transition-state theory on rev-vdW-DF2//r2SCAN+rVV10 predicts that the reaction Mo(CO)6 → Mo(CO)5* + CO at a full inhibitor layer of 2,2,6,6-tetramethyl-3,5-heptanedione (enol) (bound by Hthd + NH2* → C11H19O2* + NH3; 1.7 per nm²), less one molecule per cell, on amorphous Si$_{3}$N$_{4}$ with surface densities of 4.3 NH$_{2}$ and 4.3 NH per nm² (cell footprint 1.16 nm², gas pressure set to 10 Pa) (remark: not checked against measurements; its edge-sharing tetrahedra may be unusually reactive; one patch of a glass that a learned potential made; the reference layer relaxed to a lower form; the slab has a lower form; with estimated vibrations) has a Arrhenius activation energy of the reaction from the adsorbed state (250 °C) of 1.26 eV, a log10 of the rate constant of the reaction from the adsorbed state in s⁻¹ (250 °C) of 0.0, a log10 of the reverse rate constant in s⁻¹ (250 °C) of 8.8 and a log10 of the reaction probability per collision (250 °C) of -12.6.

transition-state theory on optB88-vdW//r2SCAN+rVV10 predicts that the reaction [C4H12NSi]* + Mo(C6H6)2 → [C4H12NSi]Mo(C6H6)* + C6H6 at a full inhibitor layer of bis(dimethylamino)dimethylsilane (bound by SiMe2(NMe2)2 + H* → SiC4H12N* + C2H7N; 2.1 per nm²) on amorphous SiO2 with 4.1 OH per nm² (1.45 nm² cell, gas at 10 Pa) (remark: not checked against measurements; from a constrained structure, not a true saddle; one patch of a glass that a learned potential made; the slab has a lower form; with estimated vibrations) has a Arrhenius activation energy of the reaction from the adsorbed state (250 °C) of 1.82 eV and a log10 of the rate constant of the reaction from the adsorbed state in s⁻¹ (250 °C) of -5.5.

transition-state theory on optB88-vdW//r2SCAN+rVV10 gives the reaction Ru(tmm)(CO)3 → C7H5O3Ru* + H* (by C-H scission; Ru(tmm)(CO)3 = tricarbonyl(trimethylenemethane)ruthenium) at a full inhibitor layer of trimethoxy(propyl)silane (bound by Si(nPr)(OMe)3 → SiC6H15O3* + ½ H2; 1.9 per nm²) on bare Ru(0001) (1.57 nm² cell, gas at 10 Pa) (remark: not checked against measurements; an unconfirmed saddle; the inhibitors move aside, over an unknown barrier; with estimated vibrations) a Arrhenius activation energy of the reaction from the adsorbed state (250 °C) of 0.78 eV, a log10 of the rate constant of the reaction from the adsorbed state in s⁻¹ (250 °C) of 4.9, a log10 of the reverse rate constant in s⁻¹ (250 °C) of 7.8 and a log10 of the reaction probability per collision (250 °C) of -7.4.

transition-state theory on ωB97M-V//r2SCAN+rVV10 gives the reaction O-H* + SiMe3(OMe) → O-SiMe3* + MeOH (SiMe3(OMe) = methoxytrimethylsilane) on amorphous Al$_{2}$O$_{3}$ surface bearing 7.2 OH groups per nm² (cell footprint 1.11 nm², gas pressure set to 10 Pa) (remark: r2SCAN+rVV10 missed its lab check on sticking probabilities; crowded by its periodic images; one patch of a glass that a learned potential made; the slab has a lower form) a Arrhenius activation energy of the reaction from the adsorbed state (250 °C) of 1.34 eV, a log10 of the rate constant of the reaction from the adsorbed state in s⁻¹ (250 °C) of -0.2, a log10 of the reverse rate constant in s⁻¹ (250 °C) of 5.5 and a log10 of the reaction probability per collision (250 °C) of -8.1.